[HSE] oxygen vacancy in amorphous In–Al–Zn–O (In:Al:Zn = 3:1:2), mean over 6 sites with 3 In + 1 Zn around the O site (remark: a learned potential made the glass; not checked against measurements; the RPA puts such levels lower in energy; some of its traps are shallow in r2SCAN, and may ionise in a larger cell): trap depth Ec − Et (+2/0) = -0.15 eV, Ec − E(+2/0), both charge states taken after any downhill hop = -0.30 eV
[HISS] substitutional N on the O site in amorphous Ga-Zn-O (Ga:Zn = 1:1), at an O site originally bonded to Ga at 1.85 Å, Ga at 1.89 Å, Zn at 1.97 Å (remark: a learned potential made the glass; not checked against measurements, and a related check on crystals missed; one site in one model; includes a lasting rearrangement of the glass): trap depth Ec − Et (+1/-1) = 2.02 eV, trap level Et − Ev (+1/-1) = 1.74 eV
[HSE] O-vacancy defect in an a-Sn-Zn-O film composition of Sn:Zn = 2:1 (atomic), mean over 4 sites with 3 Sn around the O site (remark: a learned potential made the glass; not checked against measurements; the RPA puts such levels lower in energy; some of its traps are shallow in r2SCAN, and may ionise in a larger cell): trap depth Ec − Et (+2/0) = -0.17 eV, Ec − E(+2/0), both charge states taken after any downhill hop = -0.49 eV
[HISS] fluorine-on-oxygen substitutional defect in InGaZnO4 (amorphous, low density, 5.24 g/cm³), at an O site originally bonded to Zn at 1.99 Å, Zn at 2.00 Å, In at 2.05 Å, In at 2.16 Å (remark: a learned potential made the glass; not checked against measurements; one site in one model; one of its charges may have a lower form; the ion has left its site, so it's more like an interstitial near a neutral vacancy; includes a lasting rearrangement of the glass): trap depth Ec − Et (+1/-1) = 0.00 eV
[HSE] ferroelectric LiTaO3 [#161], B in an interstitial position (remark: a lower state may be missing; the host's gap is unsure; this method missed its lab check): trap depth Ec − Et (+1/-1) = 0.34 eV
[r²SCAN] O_i defect in amorphous In-Ga-Zn oxide, cation ratio In:Ga:Zn = 1:2:1, at a site where it rests at charge 0 as a peroxide ion, with O bonded to Ga at 1.93 Å, Zn at 1.99 Å, and O bonded to Ga at 1.84 Å (remark: a learned potential made the glass; not checked against measurements, and a related check on crystals missed; a single hole may be bound too weakly; one site in one model): trap depth Ec − Et (0/-1) = 0.87 eV, trap depth Ec − Et (-1/-2) = 1.17 eV, trap level Et − Ev (0/-1) = 0.84 eV, trap level Et − Ev (-1/-2) = 0.55 eV
[HISS] interstitial oxygen in amorphous gallium zinc oxide (Ga:Zn = 1:2), at a site where it rests at charge 0 as a peroxide ion, with O bonded to Zn at 1.97 Å, Ga at 2.21 Å, Zn at 2.24 Å, and O bonded to Zn at 1.93 Å, Zn at 2.00 Å (remark: a learned potential made the glass; not checked against measurements, and a related check on crystals missed; one site in one model; includes a lasting rearrangement of the glass): trap depth Ec − Et (0/-2) = 1.89 eV, trap level Et − Ev (0/-2) = 1.80 eV
[HSE06 (relaxed in HSE06)] H_i defect in amorphous In-W-Zn oxide, cation ratio In:W:Zn = 3:1:2, 155-atom sample no. 2 (remark: a learned potential made the glass; not checked against measurements; the RPA puts such levels lower in energy): E_CBM − ε(+1/-1) for the lowest-energy site at each q (hydride only at q = -1) = -0.23 eV, energy of the conduction band minimum relative to the (+1/-1) transition level, between each charge state's most favourable site = 0.28 eV